DFT results

Q: What does DFT (r2SCAN) give for Fe₂Zr₃Sc₂ (C2/m, No. 12)?
A: The Sc-3d N(EF) per eV per Sc atom is 0.80, the Zr-4d N(EF) per eV per Zr atom is 0.75 and the Fe-3d N(EF) per eV per Fe atom is 0.38.

Task: estimate the DFT (r2SCAN) result for ordered Ba₁.₅Sr₀.₅YbReO₆ (Cm, No. 8).
Answer: net magnetization 0.081 T and spin polarization at EF 100 %